hybrid DFT (HSE06) run on IrTeCl (P213, #198) finished: computed band-gap energy = 0.50 eV
r2SCAN+rVV10 run on Pt2RhTe4 (P-3m1, #164) finished: computed band-gap energy = 0.00 eV